non-crystalline In-Zn oxide of metal composition In:Zn = 2:1, O atom (bonded to 3 In and 1 Zn; 3.81 Å from the defect) at an O vacancy holding two H (charge 0; as two H on metals; the missing O was bonded to 4 In; nearest metals In at 2.1 Å, In at 2.3 Å, In at 2.4 Å, In at 2.8 Å and Zn at 3.7 Å) | r²SCAN (remark: such values missed their lab check; a learned potential made the glass) | quadrupole coupling C_Q of ¹⁷O: 1.87 MHz | field-gradient asymmetry η: 0.45
amorphous Ga-Zn oxide (Ga:Zn = 2:1), O atom (bonded to 2 Ga and 1 Zn; 2.87 Å from the defect) at an O vacancy holding one H (charge -1; as H on metal; the missing O was bonded to 3 Ga; nearest metals Ga at 1.5 Å, Ga at 2.0 Å, Zn at 2.7 Å, Ga at 2.8 Å and Zn at 3.4 Å) | HSE06 on r2SCAN geometries (remark: such values missed their lab check; a learned potential made the glass; metals trap two of the electrons) | quadrupole coupling C_Q of ¹⁷O: 5.34 MHz
non-crystalline Ga-Zn oxide of metal composition Ga:Zn = 1:1, O atom (bonded to 1 Ga and 2 Zn; 2.82 Å from the defect) at an O vacancy holding two H (charge 0; as two H on metals; the missing O was bonded to 2 Ga and 1 Zn; nearest metals Ga at 1.7 Å, Ga at 2.9 Å, Ga at 3.1 Å, Zn at 3.6 Å and Ga at 3.7 Å) | LAK on r2SCAN geometries (remark: such values missed their lab check; a learned potential made the glass; includes a lasting rearrangement of the glass) | quadrupole coupling C_Q of ¹⁷O: 4.90 MHz
non-crystalline Ga-Zn oxide of metal composition Ga:Zn = 5:1, O atom (bonded to 2 Ga and 1 Zn; 3.83 Å from the defect) at interstitial H (charge -1; as a hydroxyl; nearest metals Ga at 2.4 Å, Ga at 2.5 Å, Ga at 2.6 Å, Ga at 3.1 Å and Ga at 3.2 Å) | HSE06 on r2SCAN geometries (remark: such values missed their lab check; a learned potential made the glass; metals trap two of the electrons; includes a lasting rearrangement of the glass) | quadrupole coupling C_Q of ¹⁷O: 5.94 MHz
amorphous mixed oxide of indium, gallium and zinc in the atomic proportions 2:1:3, O atom (bonded to 1 In and 3 Zn; 3.30 Å from the defect) at interstitial H (charge -1; as a hydroxyl; nearest metals Zn at 2.5 Å, Zn at 2.6 Å, Zn at 2.6 Å, Ga at 2.7 Å and In at 2.7 Å) | HSE06 on r2SCAN geometries (remark: such values missed their lab check; a learned potential made the glass; it may ionize in a larger cell; metals trap two of the electrons, and in HSE06 such forms are almost never as stable as charge +1; the sign means little, as η is near 1) | quadrupole coupling C_Q of ¹⁷O: -2.20 MHz
amorphous mixed oxide of indium, gallium and zinc in the atomic proportions 3:1:1, O atom (bonded to 2 In and 1 Zn; 3.66 Å from the defect) at an O vacancy with one H 3.9 Å away (charge +1; as H on metal; the missing O was bonded to 1 In and 3 Zn; the metals nearest to the vacant site are Zn at 2.0 Å, Zn at 2.1 Å, Zn at 2.4 Å, In at 2.5 Å and In at 3.0 Å) | r²SCAN (remark: such values missed their lab check; a learned potential made the glass) | quadrupole coupling C_Q of ¹⁷O: 4.71 MHz | field-gradient asymmetry η: 0.83
non-crystalline In-Zn oxide of metal composition In:Zn = 1:3, O atom (bonded to 1 In and 3 Zn; 3.91 Å from the defect) at interstitial H (charge -1; as H on metal; nearest metals Zn at 1.5 Å, Zn at 1.8 Å, Zn at 2.1 Å, Zn at 2.7 Å and Zn at 3.1 Å) | r²SCAN (remark: such values missed their lab check; a learned potential made the glass; usually not the lowest form at this charge) | quadrupole coupling C_Q of ¹⁷O: 3.39 MHz | field-gradient asymmetry η: 0.71
non-crystalline In-Ga oxide of metal composition In:Ga = 1:1, O atom (bonded to 2 In and 2 Ga; 3.28 Å from the defect) at interstitial H (charge -1; as a hydroxyl; nearest metals Ga at 2.3 Å, Ga at 2.6 Å, In at 2.6 Å, In at 2.9 Å and Ga at 3.1 Å) | LAK on r2SCAN geometries (remark: such values missed their lab check; a learned potential made the glass; metals trap two of the electrons, and in HSE06 such forms are almost never as stable as charge +1; includes a lasting rearrangement of the glass) | quadrupole coupling C_Q of ¹⁷O: -3.17 MHz